Calculated properties

Q: What does r2SCAN+rVV10 give for the (20-1) surface plane of Ni$_2$Te$_4$I (C2/m)?
A: The E$_{surf}$ is 0.26 J m-2.

Experimentally, BaF2 (Fm-3m) has a surface energy of 0.28 J/m² (experimental).
Q: What does DFT-r2SCAN give for the (11-24) surface plane of hexagonal barium fluoride?
A: The E$_{surf}$ is 0.39 J m-2.